DFT results

r2SCAN+rVV10 run on polar orthorhombic (Pca21) Hf0.5Zr0.5O2 with Er on 18.8% of the cation sites and compensating vacancies on 4.69% of the O sites, stress-free, one quasi-random Hf13Zr13Er6O61 cell, single domain, axis 1 the long one and 3 along the polarization as counted from fluorite (remark: not checked against measurements; the polar phase is strongly distorted; a more distorted form of the stress-free polar phase is lower) finished: piezoelectric constant e31 = 0.19 C/m², piezoelectric constant e32 = -0.78 C/m², piezoelectric constant e15 = 0.11 C/m², piezoelectric constant e24 = 0.73 C/m²
HSE06 hybrid DFT run on polar orthorhombic (Pca21) Hf0.5Zr0.5O2 with Lu on 12.5% of the cation sites and compensating vacancies on 3.12% of the O sites, fully relaxed (zero stress), one Hf14Zr14Lu4O62 SQS realization, single ferroelectric domain, Voigt axes 1 ∥ long lattice vector and 3 ∥ P counted from fluorite (remark: not checked against measurements) finished: piezoelectric constant e31 = -0.09 C/m², piezoelectric constant e32 = -0.95 C/m², piezoelectric constant e15 = 0.17 C/m², piezoelectric constant e24 = 0.66 C/m²
DFT (PBEsol) run on polar orthorhombic (Pca21) Hf0.5Zr0.5O2 with Er on 12.5% of the cation sites and compensating vacancies on 3.12% of the O sites, fully relaxed (zero stress), one Hf14Zr14Er4O62 SQS realization, single ferroelectric domain, Voigt axes 1 ∥ long lattice vector and 3 ∥ P counted from fluorite (remark: not checked against measurements) finished: piezoelectric constant e31 = 0.21 C/m², piezoelectric constant e32 = -1.01 C/m², piezoelectric constant e15 = 0.24 C/m², piezoelectric constant e24 = 0.78 C/m²
r2SCAN+rVV10 run on lithium- and tantalum-codoped wurtzite AlN, with 16.7% and 16.7% of cation sites occupied, respectively, no applied stress, one SQS realization with cell contents Al32Li8Ta8N48, uniformly poled (one domain) (remark: not checked against measurements) finished: piezoelectric constant e31 = -0.51 C/m², piezoelectric constant e15 = -0.11 C/m², piezoelectric constant e31,f of a clamped film = -2.79 C/m²
r2SCAN meta-GGA run on wurtzite-structure Zn0.67Mg0.33O with 2.08% cation-site occupancy by tin and 2.08% charge-compensating metal-site vacancies, no applied stress, one SQS realization with cell contents Zn30Mg16SnO48, uniformly poled (one domain) (remark: not checked against measurements; linear only in small strains) finished: piezoelectric constant e31 = -0.54 C/m², piezoelectric constant e15 = -0.41 C/m², piezoelectric constant e31,f of a clamped film = -1.89 C/m²
DFT (PBEsol) run on polar orthorhombic (Pca21) ZrO2 with Gd on 6.25% of the cation sites and compensating vacancies on 1.56% of the O sites, (001) layer strained biaxially by -2%, random alloy modelled by a single Zr30Gd2O63 SQS, no domain walls, long axis as 1 and polarization direction as 3, fluorite taken as the nonpolar reference (remark: not checked against measurements) finished: piezoelectric constant e31 = 2.51 C/m², piezoelectric constant e32 = -1.94 C/m², piezoelectric constant e15 = 0.25 C/m², piezoelectric constant e24 = 1.39 C/m²
DFT (PBEsol) run on polar orthorhombic (Pca21) Hf0.5Zr0.5O2 with Sc on 12.5% of the cation sites and compensating vacancies on 3.12% of the O sites, (111) film at +2% biaxial strain, one quasi-random Hf14Zr14Sc4O62 cell, single domain, axis 1 the long one and 3 along the polarization as counted from fluorite (remark: not checked against measurements; the polar phase is strongly distorted) finished: piezoelectric constant e31 = -0.71 C/m², piezoelectric constant e32 = -2.01 C/m², piezoelectric constant e15 = -0.12 C/m², piezoelectric constant e24 = 0.61 C/m²
r2SCAN meta-GGA run on polar orthorhombic (Pca21) ZrO2 with Al on 6.25% of the cation sites and compensating vacancies on 1.56% of the O sites, stress-free, one quasi-random Zr30Al2O63 cell, single domain, axis 1 the long one and 3 along the polarization as counted from fluorite (remark: not checked against measurements) finished: piezoelectric constant e31 = -1.22 C/m², piezoelectric constant e32 = -1.84 C/m², piezoelectric constant e15 = -0.16 C/m², piezoelectric constant e24 = 1.08 C/m²
DFT-LDA run on polar orthorhombic (Pca21) HfO2 with Y on 12.5% of the cation sites, Si on 6.25% of the cation sites and compensating vacancies on 3.12% of the O sites, stress-free, one quasi-random Hf26Y4Si2O62 cell, single domain, axis 1 the long one and 3 along the polarization as counted from fluorite (remark: not checked against measurements) finished: piezoelectric constant e31 = -1.42 C/m², piezoelectric constant e32 = -1.41 C/m², piezoelectric constant e15 = -0.01 C/m², piezoelectric constant e24 = 0.77 C/m²
DFT-LDA run on Si-doped polar orthorhombic HfO2 (Pca2₁) with Si on 6.25% of cation sites, (001) layer strained biaxially by -3%, random alloy modelled by a single Hf30Si2O64 SQS, no domain walls, long axis as 1 and polarization direction as 3, fluorite taken as the nonpolar reference (remark: not checked against measurements) finished: piezoelectric constant e31 = -0.57 C/m², piezoelectric constant e32 = -1.56 C/m², piezoelectric constant e15 = 0.07 C/m², piezoelectric constant e24 = 0.88 C/m²
DFT-LDA run on polar orthorhombic (Pca21) ZrO2 with La on 6.25% of the cation sites and compensating vacancies on 1.56% of the O sites, (001) layer strained biaxially by -2%, random alloy modelled by a single Zr30La2O63 SQS, no domain walls, long axis as 1 and polarization direction as 3, fluorite taken as the nonpolar reference (remark: not checked against measurements) finished: piezoelectric constant e31 = -0.43 C/m², piezoelectric constant e32 = -1.97 C/m², piezoelectric constant e15 = 0.02 C/m², piezoelectric constant e24 = 0.92 C/m²
DFT-LDA run on polar orthorhombic (Pca21) HfO2 with Sr on 3.12% of the cation sites and compensating vacancies on 1.56% of the O sites, (001) film at -3% biaxial strain, one quasi-random Hf31SrO63 cell, single domain, axis 1 the long one and 3 along the polarization as counted from fluorite (remark: not checked against measurements) finished: piezoelectric constant e31 = -0.51 C/m², piezoelectric constant e32 = -1.69 C/m², piezoelectric constant e15 = 0.08 C/m², piezoelectric constant e24 = 0.81 C/m²
HSE06 hybrid DFT run on polar orthorhombic (Pca21) Hf0.5Zr0.5O2 with Te on 12.5% of the cation sites, stress-free, one quasi-random Hf14Zr14Te4O64 cell, single domain, axis 1 the long one and 3 along the polarization as counted from fluorite (remark: not checked against measurements) finished: piezoelectric constant e31 = -1.41 C/m², piezoelectric constant e32 = -0.87 C/m², piezoelectric constant e15 = -0.54 C/m², piezoelectric constant e24 = 0.63 C/m²
r2SCAN+rVV10 run on polar orthorhombic (Pca21) Hf0.5Zr0.5O2 with Y on 6.25% of the cation sites and compensating vacancies on 1.56% of the O sites, (001) layer strained biaxially by -3%, random alloy modelled by a single Hf15Zr15Y2O63 SQS, no domain walls, long axis as 1 and polarization direction as 3, fluorite taken as the nonpolar reference (remark: not checked against measurements) finished: piezoelectric constant e31 = -0.34 C/m², piezoelectric constant e32 = -1.91 C/m², piezoelectric constant e15 = 0.09 C/m², piezoelectric constant e24 = 0.85 C/m²
r2SCAN meta-GGA run on polar orthorhombic (Pca21) ZrO2 with Y on 6.25% of the cation sites, Ge on 3.12% of the cation sites and compensating vacancies on 1.56% of the O sites, stress-free, one quasi-random Zr29Y2GeO63 cell, single domain, axis 1 the long one and 3 along the polarization as counted from fluorite (remark: not checked against measurements) finished: piezoelectric constant e31 = -1.09 C/m², piezoelectric constant e32 = -1.49 C/m², piezoelectric constant e15 = -0.03 C/m², piezoelectric constant e24 = 0.79 C/m²
DFT (PBEsol) run on polar orthorhombic (Pca21) HfO2 with Gd on 6.25% of the cation sites and compensating vacancies on 1.56% of the O sites, (001) film at -3% biaxial strain, one quasi-random Hf30Gd2O63 cell, single domain, axis 1 the long one and 3 along the polarization as counted from fluorite (remark: not checked against measurements) finished: piezoelectric constant e31 = -0.49 C/m², piezoelectric constant e32 = -1.58 C/m², piezoelectric constant e15 = 0.09 C/m², piezoelectric constant e24 = 0.86 C/m²